Calculated properties

Within PBE, zincblende gallium nitride (space group F-43m) (+2.25% uniaxial strain parallel to [001]) is found to have a crystallographic density D_x of 5.863 g/cm³, a ⟨d_NN⟩ of 1.975 Å, a d_min(Ga–first shell) of 1.975 Å, a longest Ga–neighbour distance in the first coordination sphere of 1.975 Å and a mean transverse normal strain of -0.737 %. Experiment gives unstrained GaN (zincblende, F-43m) a density of 6.095 g/cm³.
Hf2AlC3 (space group P-3m1) was studied in PBEsol, where its crystallographic density D_x equals 10.13 g/cm³, its ⟨d_NN⟩ equals 2.241 Å, its a-axis lattice constant equals 3.222 Å, its lattice parameter c equals 7.655 Å and its ⟨d_NN⟩ (Al site, 6-fold coordination) equals 2.218 Å.
Within PBE, Cu4SnSiO8 (space group F-43m) is found to have a crystallographic density D_x of 5.783 g/cm³, a ⟨d_NN⟩ of 1.903 Å, an a-axis lattice constant of 8.469 Å and a ⟨d_NN⟩ (Cu site, 6-fold coordination) of 2.119 Å.
GaBN2 (space group Pmm2) was studied in r²SCAN+rVV10, where its crystallographic density D_x equals 4.050 g/cm³, its ⟨d_NN⟩ equals 1.541 Å, its a-axis lattice constant equals 2.776 Å, its b equals 6.338 Å, its lattice parameter c equals 5.060 Å and its ⟨d_NN⟩ (Ga site, 3-fold coordination) equals 1.801 Å.
Within PBEsol, ordered HgS0.6Se0.4 (space group R3m) is found to have a crystallographic density D_x of 7.763 g/cm³, a ⟨d_NN⟩ of 2.571 Å, an a-axis lattice constant of 4.233 Å, a lattice parameter c of 51.98 Å and a ⟨d_NN⟩ (Hg site, 4-fold coordination) of 2.596 Å.
Cu2S (copper(I) sulfide) (space group Pn-3m) ((001) biaxial strain, ε = -3%) was studied in r2SCAN, where its crystallographic density D_x equals 4.496 g/cm³, its ⟨d_NN⟩ equals 2.125 Å, its d_min(S–first shell) equals 2.125 Å, its longest S–neighbour distance in the first coordination sphere equals 2.125 Å and its lattice strain Δd/d_0 of the (001) planes equals 5.648 %. Measurements on unstrained Cu2S (chalcocite, P21/c) find a density of 5.8 g/cm³ (specific gravity).
Within PBEsol, NiSb (nickel antimonide) (space group Cmcm) is found to have a crystallographic density D_x of 8.889 g/cm³, a ⟨d_NN⟩ of 2.565 Å, an a-axis lattice constant of 3.921 Å, a b of 6.779 Å, a lattice parameter c of 5.074 Å and a ⟨d_NN⟩ (Ni site, 8-fold coordination) of 2.579 Å. Measurements on NiSb (breithauptite, P63/mmc) find a density of 8.23 g/cm³ (specific gravity).
Within r2SCAN, beta-brass (CuZn) (space group Pm-3m) ((110) biaxial strain, ε = -2.4%) is found to have a crystallographic density D_x of 8.845 g/cm³, a ⟨d_NN⟩ of 2.471 Å, a d_min(Cu–first shell) of 2.471 Å, a longest Cu–neighbour distance in the first coordination sphere of 2.541 Å and a lattice strain Δd/d_0 of the (110) planes of 1.746 %. As measured, unstrained CuZn (zhanghengite, Pm-3m) has a density of 8.32 g/cm³ (calculated from X-ray cell).